GaTi6Sb (P-6m2, No. 187) by r2SCAN => a-axis lattice constant 5.782 Å, c-axis lattice parameter 4.689 Å, D_calc 5.856 g cm⁻³, mean nearest-neighbour distance 2.871 Å, shortest Sb nearest-neighbour distance 2.883 Å, longest Sb bond length in the first coordination shell 2.891 Å
Al2YLaO6 (I-42m, No. 121), +1.2% [110] uniaxial strain by PBEsol => a-axis lattice constant 5.286 Å, c-axis lattice parameter 7.521 Å, D_calc 5.970 g cm⁻³, mean nearest-neighbour distance 1.995 Å, shortest Y nearest-neighbour distance 2.327 Å, longest Y bond length in the first coordination shell 2.643 Å
GdRu4P12 (Im-3) by PBE+U => a-axis lattice constant 8.081 Å [measured: a = 8.037 Å (skutterudite)]
Ag3LiO2 (R-3m, No. 166), under 7.5 GPa by PBEsol => a-axis lattice constant 6.142 Å, c-axis lattice parameter 7.931 Å, D_calc 6.969 g cm⁻³, mean nearest-neighbour distance 1.855 Å, Li-site bond length averaged over the 2 nearest neighbours 1.703 Å [measured: Ag3LiO2 (Ibam) at ambient pressure: density = 7.04 g/cm³]
ordered NiGe0.5Si0.5 (Pmm2, No. 25), -1% equibiaxial strain in (001) by PBEsol => a-axis lattice constant 3.129 Å, cell length b 3.181 Å, c-axis lattice parameter 4.785 Å, D_calc 7.604 g cm⁻³, mean nearest-neighbour distance 2.354 Å, shortest Ni nearest-neighbour distance 2.322 Å
Na2Si2O5 (Ccc2), -0.5% biaxial strain in the (001) plane by r2SCAN => a-axis lattice constant 6.367 Å, cell length b 15.48 Å, c-axis lattice parameter 4.958 Å, D_calc 2.475 g cm⁻³, mean nearest-neighbour distance 1.755 Å, shortest O nearest-neighbour distance 1.584 Å [measured: unstrained Na2Si2O5 (natrosilite (β), P21/c): density = 2.51 g/cm³ (calculated from X-ray cell)]
NiCo2Ir (P4/mmm, No. 123), under 4 GPa by PBE => a-axis lattice constant 2.584 Å, c-axis lattice parameter 7.031 Å, D_calc 13.04 g cm⁻³, mean nearest-neighbour distance 2.506 Å, shortest Ir nearest-neighbour distance 2.584 Å, longest Ir bond length in the first coordination shell 2.593 Å
ordered Hf0.5Zr0.5O2 (P-4m2, No. 115) by LDA => a-axis lattice constant 3.547 Å, c-axis lattice parameter 5.107 Å, D_calc 8.624 g cm⁻³, mean nearest-neighbour distance 2.060 Å
TaNbNi6 (Pmm2), +1.5% biaxial strain in the (100) plane by PBE => a-axis lattice constant 4.203 Å, cell length b 5.190 Å, c-axis lattice parameter 4.620 Å, D_calc 10.31 g cm⁻³, mean nearest-neighbour distance 2.572 Å, shortest Ta nearest-neighbour distance 2.599 Å
W4Ag (Fmmm), -1.2% biaxial strain in the (001) plane by PBE => a-axis lattice constant 3.142 Å, cell length b 4.420 Å, c-axis lattice parameter 23.33 Å, D_calc 17.29 g cm⁻³, mean nearest-neighbour distance 2.711 Å, shortest Ag nearest-neighbour distance 2.711 Å
NaYBi6 (P4/mmm), -2% biaxial strain in the (001) plane by PBEsol => a-axis lattice constant 4.729 Å, c-axis lattice parameter 10.25 Å, D_calc 9.892 g cm⁻³, mean nearest-neighbour distance 3.344 Å, shortest Y nearest-neighbour distance 3.344 Å, longest Y bond length in the first coordination shell 3.477 Å
ordered Ba0.5Ca0.5Al3.5Ga0.5 (P2, No. 3), +2% equibiaxial strain in (010) by PBE => a-axis lattice constant 6.452 Å, cell length b 6.247 Å, c-axis lattice parameter 6.558 Å, D_calc 3.136 g cm⁻³, mean nearest-neighbour distance 2.833 Å, longest Ca bond length in the first coordination shell 3.657 Å